{"formula": "strontium zinc oxide", "sg": "Cmcm, no. 63", "xc": "optB88-vdW", "m_h* (harmonic average over directions) [m_e]": 1.054}
{"formula": "Ba2CrNbO6", "sg": "Fm-3m, no. 225", "xc": "r2SCAN+SOC", "remark": "not the ground state", "maximum spin magnetic moment on a single atom [Bohr magnetons]": 2.775, "maximum magnitude of the site-projected orbital moment [Bohr magnetons]": 0.028}
{"formula": "PdAuZn", "sg": "I4mm, no. 107", "case": "+1.5% biaxial strain in the (001) plane", "xc": "MS-PBEl", "near-Fermi-level density of states (DOS, window half-width ≈ 0.2 eV) [states/eV per atom]": 0.303, "Fermi velocity averaged over the Fermi surface [10⁵ m/s]": 8.638, "strain energy per atom [meV per atom]": 2.538, "average of the two in-plane principal stresses (tension taken as positive) [GPa]": 1.357}
{"formula": "SrAuZnSi2", "sg": "F222", "xc": "vdW-DF", "near-Fermi-level density of states (DOS, window half-width ≈ 0.4 eV) [states/eV per atom]": 0.252}